When Ba₂Mg₆Si₃ [P6̄2m, hexagonal] is calculated with DFT-r2SCAN, the free-carrier plasma frequency is 2.06 eV, the rms Fermi velocity ⟨v_F²⟩^(1/2) is 3.27 ×10⁵ m/s, the electrical resistivity times electron MFP is 39.8 ×10⁻¹⁶ Ω m², the ω_p,min is 1.49 eV, the highest plasma frequency ω_p in any direction is 2.89 eV and the ρλ product along the best axis is 20.8 ×10⁻¹⁶ Ω m².

When NpNi₄Hg [F4̄3m, cubic] is calculated with DFT-r2SCAN, the free-carrier plasma frequency is 1.78 eV, the rms Fermi velocity ⟨v_F²⟩^(1/2) is 1.93 ×10⁵ m/s and the electrical resistivity times electron MFP is 32.2 ×10⁻¹⁶ Ω m².